First-principles data

According to r2SCAN+rVV10, the etch step (*Si)2(*SiCl)Si• + CH2F2(g) → (*Si)2(*SiCl)SiF + CH2F(g) (the dangling bond taking F from CH2F2) on Si(100)-(2×1), with one Cl on each dimer atom (1.18 nm² cell) (remark: not checked against measurements) has an E_ads of the reactant (negative if bound) of -0.21 eV, an E_rxn (non-interacting products minus non-interacting reactants) of -0.61 eV, a relative energy of the adsorbed product state (separated reactants = 0) of -0.75 eV and a desorption energy of the gas-phase product of 0.14 eV.